First-principles data

LDA predicts that wurtzite-type ZnO containing In at 12.5% of cation sites and charge-balancing cation vacancies at 6.25% of cation sites (zero external stress, random alloy modelled by one Zn₃₉In₆O₄₈ SQS) (remark: not checked against measurements; the gap is narrow, which makes responses unsure) has a thickness-mode electromechanical coupling coefficient kt² of 10.6 %.
r2SCAN+rVV10 predicts that wurtzite Al0.75Sc0.25N with Mg on 8.33% of the cation sites and Ti on 8.33% of the cation sites (stress-free, one quasi-random Al28Sc12Ti4Mg4N48 cell) (remark: this method missed its lab check) has a thickness-mode electromechanical coupling coefficient kt² of 21.3 %.
r²SCAN gives wurtzite GaN with 8.33% Gd on the cation sublattice ((0001) film, in-plane biaxial strain +1%, a single quasi-random Ga₄₄Gd₄N₄₈ configuration) (remark: not checked against measurements) a thickness-mode electromechanical coupling coefficient kt² of 3.7 %.
GGA-PBEsol predicts that wurtzite Zn0.67Mg0.33O with Ce on 2.08% of the cation sites and compensating vacancies on 2.08% of the cation sites (stress-free, one quasi-random Zn30Mg16CeO48 cell) (remark: not checked against measurements) has a thickness-mode electromechanical coupling coefficient kt² of 11.9 %.
LDA gives (Zn, Si)-codoped w-GaN with Zn on 16.7% and Si on 16.7% of cation sites (zero external stress, random alloy modelled by one Ga₃₂Zn₈Si₈N₄₈ SQS) (remark: not checked against measurements) a thickness-mode electromechanical coupling coefficient kt² of 1.6 %.
LDA predicts that wurtzite Al0.75Sc0.25N with O on 6.25% of the anion sites and compensating vacancies on 2.08% of the cation sites ((0001) film at -1% biaxial strain, one quasi-random Al35Sc12N45O3 cell) (remark: the same calculation in r2SCAN+rVV10 missed its lab check) has a thickness-mode electromechanical coupling coefficient kt² of 12.8 %.
LDA predicts that indium-doped wurtzite AlN, 16.7% of cation sites, column-ordered along the c direction (unstrained Al₄₀In₈N₄₈ supercell) (remark: the same calculation in r2SCAN+rVV10 missed its lab check) has a thickness-mode electromechanical coupling coefficient kt² of 6.7 %.
HSE gives wurtzite-type Zn₀.₆₇Mg₀.₃₃O containing Al at 12.5% of cation sites and charge-balancing cation vacancies at 6.25% of cation sites (zero external stress, random alloy modelled by one Zn₂₃Mg₁₆Al₆O₄₈ SQS) (remark: not checked against measurements) a thickness-mode electromechanical coupling coefficient kt² of 15.1 %.
r²SCAN gives wurtzite Al0.75Sc0.25N with Ga on 16.7% of the cation sites (stress-free, one quasi-random Al28Sc12Ga8N48 cell) (remark: the same calculation in r2SCAN+rVV10 missed its lab check) a thickness-mode electromechanical coupling coefficient kt² of 11.9 %.
r2SCAN+rVV10 predicts that (Zn, Ti)-codoped w-AlN with Zn on 12.5% and Ti on 12.5% of cation sites (zero external stress, random alloy modelled by one Al₃₆Zn₆Ti₆N₄₈ SQS) (remark: this method missed its lab check) has a thickness-mode electromechanical coupling coefficient kt² of 8.7 %.
r²SCAN predicts that Hf,C-codoped wurtzite Al₀.₇₅Sc₀.₂₅N with 2.08% of the cation sites occupied by Hf and 2.08% of the anion sites by C (zero external stress, random alloy modelled by one Al₃₅Sc₁₂HfCN₄₇ SQS) (remark: the same calculation in r2SCAN+rVV10 missed its lab check) has a thickness-mode electromechanical coupling coefficient kt² of 16.9 %.
GGA-PBEsol gives wurtzite GaN with 4.17% Yb on the cation sublattice (zero external stress, random alloy modelled by one Ga₄₆Yb₂N₄₈ SQS) (remark: not checked against measurements) a thickness-mode electromechanical coupling coefficient kt² of 2.0 %.
LDA gives wurtzite AlN with 8.33% Gd on the cation sublattice ((0001) film, in-plane biaxial strain 0%, a single quasi-random Al₄₄Gd₄N₄₈ configuration) (remark: the same calculation in r2SCAN+rVV10 missed its lab check) a thickness-mode electromechanical coupling coefficient kt² of 9.3 %.
GGA-PBEsol predicts that scandium-doped wurtzite GaN, 50% of cation sites, column-ordered along the c direction (unstrained Ga₂₄Sc₂₄N₄₈ supercell) (remark: not checked against measurements) has a thickness-mode electromechanical coupling coefficient kt² of 19.6 %.
GGA-PBEsol gives wurtzite AlN with 33.3% La on the cation sublattice ((0001) film, in-plane biaxial strain 0%, a single quasi-random Al₃₂La₁₆N₄₈ configuration) (remark: the same calculation in r2SCAN+rVV10 missed its lab check) a thickness-mode electromechanical coupling coefficient kt² of 4.3 %.
GGA-PBEsol predicts that phosphorus-substituted GaN in the wurtzite structure at an anion-site concentration of 4.17% (unstrained Ga₄₈P₂N₄₆ supercell) (remark: not checked against measurements) has a thickness-mode electromechanical coupling coefficient kt² of 1.3 %.
HSE predicts that wurtzite AlN with 41.7% Cr on the cation sublattice (zero external stress, random alloy modelled by one Al₂₈Cr₂₀N₄₈ SQS) (remark: the same calculation in r2SCAN+rVV10 missed its lab check; an electronic state is unsure) has a thickness-mode electromechanical coupling coefficient kt² of 49.3 %.
GGA-PBEsol gives (Zn, Ti)-codoped w-GaN with Zn on 8.33% and Ti on 8.33% of cation sites ((0001) film, in-plane biaxial strain 0%, a single quasi-random Ga₄₀Zn₄Ti₄N₄₈ configuration) (remark: not checked against measurements) a thickness-mode electromechanical coupling coefficient kt² of 1.9 %.
HSE gives wurtzite Al₀.₆₇Sc₀.₃₃N with 8.33% B on the cation sublattice (zero external stress, random alloy modelled by one Al₂₈Sc₁₆B₄N₄₈ SQS) (remark: the same calculation in r2SCAN+rVV10 missed its lab check) a thickness-mode electromechanical coupling coefficient kt² of 14.6 %.
r2SCAN+rVV10 predicts that wurtzite Al₀.₇₅Sc₀.₂₅N with 8.33% La on the cation sublattice ((0001) film, in-plane biaxial strain -3%, a single quasi-random Al₃₂Sc₁₂La₄N₄₈ configuration) (remark: this method missed its lab check) has a thickness-mode electromechanical coupling coefficient kt² of 8.2 %.
GGA-PBEsol predicts that wurtzite-type GaN containing Si at 18.8% of cation sites and charge-balancing cation vacancies at 6.25% of cation sites (zero external stress, random alloy modelled by one Ga₃₆Si₉N₄₈ SQS) (remark: not checked against measurements) has a thickness-mode electromechanical coupling coefficient kt² of 1.8 %.
HSE predicts that wurtzite AlN with 25% Lu on the cation sublattice (zero external stress, random alloy modelled by one Al₃₆Lu₁₂N₄₈ SQS) (remark: the same calculation in r2SCAN+rVV10 missed its lab check) has a thickness-mode electromechanical coupling coefficient kt² of 13.4 %.
r²SCAN predicts that wurtzite AlN with Hf on 2.08% of the cation sites and C on 2.08% of the anion sites (stress-free, one quasi-random Al47HfCN47 cell) (remark: the same calculation in r2SCAN+rVV10 missed its lab check) has a thickness-mode electromechanical coupling coefficient kt² of 8.0 %.
GGA-PBEsol predicts that wurtzite GaN with Gd on 4.17% of the cation sites (stress-free, one quasi-random Ga46Gd2N48 cell) (remark: not checked against measurements) has a thickness-mode electromechanical coupling coefficient kt² of 1.9 %.